Simulation summary

Crystal  Space group  Method  Result
cubic Fr2NaUCl6  Fm-3m  HSE06  computed band gap 2.85 eV
tetragonal Fe14ZnAl  P4/mmm  r2SCAN  states at the Fermi level 0.59 per eV per atom
orthorhombic MgIrGe2  Cmcm  r2SCAN  permittivity at 633 nm (ε1) 5.4; permittivity at 633 nm (ε2) 19
BaAgP3O9  P212121  r2SCAN  hole mass (along c) 16 m_e